DFT results

the reaction SiClN(CH3)2* → N(CH3)2* + SiCl* on Co/Si-terminated CoSi2(110) was studied in rev-vdW-DF2 (remark: not checked against measurements), where its ΔE_rxn (species adsorbed separately) equals -0.63 eV.
Silver at an interstitial site (Ag_{i}) in rhombohedral lanthanum aluminium oxide in R-3c, No. 167 was studied in r2SCAN (remark: the spin is unsure; a lower state may be missing), where its N_unpaired (q = +3) equals 0.0, its N_unpaired (q = +2) equals 1, its N_unpaired (q = +1) equals 0.0 and its local magnetic moment on the Ag atom in charge state +2, within its PAW sphere equals 0.33 Bohr magnetons.
the gas-phase ligand exchange SiH3F + BH3 → SiH4 + BH2F was studied in ωB97X-D3(BJ), where its length of the first reactant's silicon–fluorine bond undergoing reaction equals 1.61 angstrom, its Mayer bond order of the reacting Si-F bond in the first reactant equals 1.06, its Si Hirshfeld charge (first reactant) equals 0.43 e, its r(B-H) for the reacting bond of reactant 2 equals 1.20 angstrom, its Mayer's bond order for the reacting boron-hydrogen bond in the second-listed reactant equals 0.98 and its q(B) (Hirshfeld, second reactant) equals 0.18 e.
Within r2SCAN, the Co-H pair (Co on Cu's site and interstitial H) in copper (Cu) in Fm-3m, No. 225 (108-site cell, d_pair = 3.99 Å, 1 host neighbor in common, CN(H–Cu) = 6) (remark: not checked against measurements; a lower filling of the d orbitals may be missing) is found to have an E_bind (> 0 attractive, < 0 repulsive) of 0.007 eV.
Within r²SCAN-D4//ωB97X-D3(BJ), the vapor-phase reaction of Ir(acac)(CO)2 with GeH4 to form the oxidative-addition product IrH(GeH3)(acac)(CO)2 (acac: acetylacetonate) (remark: the same calculation in ωB97M-V missed its lab check on activation energies) is found to have a H(TS) − H(separated reactants) at 298 K on the singlet (S = 0) surface of 63.7 kJ mol⁻¹.
Within HSE06 on r²SCAN geometries, Pmc21 MgZnO2 doped with 1.3×10^21 cm^-3 Ga on Mg sites (6.25% substitution) (ordered alloy, neutral dopants in a periodic supercell, undoped r2SCAN lattice parameters, without SOC) (remark: this method missed its lab check) is found to have a shift of the absorption onset to higher energy on filling the rigid bands of the undoped host with as many electrons of 1.117 eV, a Drude effective mass of the dopant-free host with as many conduction electrons, modelled with rigid bands of 0.488 m_e and an unscreened free-carrier plasma energy from rigid filling of the undoped host's conduction bands to the same electron concentration of 1.93 eV.
Within B3LYP-D4/C-PCM, the second intermediate of Si-Si bond cleavage by OH⁻ in water, computed on the Si(OH)3-SiF3 cluster model of silicon (3 further explicit waters, etchant at 1 mol/L, associative path; at this point: with the bond broken and a new group on the center) is found to have a Si–Si(leaving group) distance of 4.981 angstrom.
Within rev-vdW-DF2, the band of the rock of CH3 bonded to N (the 2nd highest in wavenumber of 4 such; one mode per cell) at the reacting site before the step NMe2* + H* → HNMe2 (earlier: HNMe2 dissociates at a bond to H) on Mo(110) (clean) (cell covering 1.1 square nanometres) (remark: not checked against measurements) is found to have an out-of-plane IR intensity per cell of 0.0 km/mol.